formula & symmetry & functional & formation energy [eV per atom] \\
\hline
Bi5TiLa3 & P63/mcm, #193 & r2SCAN+rVV10 & -0.97 \\
LaAg2Bi2 & Cmcm & r2SCAN meta-GGA & -0.52 \\
ZnCdSb2 & P212121, #19 & r2SCAN+rVV10 & -0.05 \\
CsV5Se8 & C2/m & r2SCAN+rVV10 & -1.08 \\
Rh2CaO4 & Pnma, #62 & r2SCAN meta-GGA & -1.67 \\
Ga3Ho4Ge & Pmm2, #25 & r2SCAN meta-GGA & -0.83 \\
Zn3Hf & Cmcm, #63 & r2SCAN meta-GGA & -0.24 \\
ReLi2Br6 & P-31m, #162 & r2SCAN+rVV10 & -1.02 \\
Hg2Cd2ZnTe5 & I-4m2 & r2SCAN meta-GGA & -0.41 \\
Pt15MgSi8 & I-4m2, #119 & r2SCAN meta-GGA & -0.72 \\
Na6Ni3MnSb2O12 & P2 & r2SCAN+U & -1.78 \\
MnHfGe & Pnma, #62 & r2SCAN meta-GGA & -0.62 \\
lithium hexafluoroantimonate & R-3, #148 & r2SCAN+rVV10 & -2.78 \\
Zn6Mg5 & P3m1, #156 & r2SCAN meta-GGA & -0.10 \\
KV8O14 & Pmc21 & r2SCAN meta-GGA & -2.48 \\
Fe15MnRb16F48 & Fmmm, #69 & HSE06 hybrid DFT & -2.75 \\